formula, space group, method, result
BaPtBi3, "Pmn21, No. 31", r2SCAN+rVV10, elastic stiffness C44 19.6 GPa; elastic stiffness C55 9.8 GPa; elastic stiffness C66 9.8 GPa
Cu2Sb2S5, C2/m, r2SCAN+rVV10, elastic stiffness C46 -2.9 GPa
RhIrO4, "Cmmm, No. 65", r²SCAN, elastic stiffness C11 537 GPa; elastic stiffness C12 67.8 GPa; elastic stiffness C13 194 GPa; elastic stiffness C22 483 GPa; elastic stiffness C23 196 GPa; elastic stiffness C33 603 GPa
Sc5NbN6, "C2/m, No. 12", r²SCAN, elastic stiffness C44 180 GPa; elastic stiffness C55 179 GPa; elastic stiffness C66 178 GPa; elastic stiffness C15 -0.5 GPa; elastic stiffness C25 1.8 GPa; elastic stiffness C35 -0.4 GPa
InWOF2, "P4/mmm, No. 123", r2SCAN+U, elastic stiffness C11 219 GPa; elastic stiffness C12 40.1 GPa; elastic stiffness C13 56.5 GPa; elastic stiffness C33 295 GPa; elastic stiffness C44 20.6 GPa; elastic stiffness C66 3.3 GPa
Sr5Pd2Au2, "Cmce, No. 64", r²SCAN, elastic stiffness C11 63.5 GPa; elastic stiffness C12 24.0 GPa; elastic stiffness C13 24.5 GPa; elastic stiffness C22 54.0 GPa; elastic stiffness C23 28.0 GPa; elastic stiffness C33 53.4 GPa
Cd2TeS, P3m1, r2SCAN+rVV10, elastic stiffness C11 69.7 GPa; elastic stiffness C12 41.7 GPa; elastic stiffness C13 36.0 GPa; elastic stiffness C33 82.1 GPa; elastic stiffness C44 11.2 GPa; elastic stiffness C14 -2.0 GPa
La6Se5, C2/m, r2SCAN+rVV10, elastic stiffness C11 105 GPa; elastic stiffness C12 37.3 GPa; elastic stiffness C13 52.4 GPa; elastic stiffness C22 103 GPa; elastic stiffness C23 49.7 GPa; elastic stiffness C33 89.2 GPa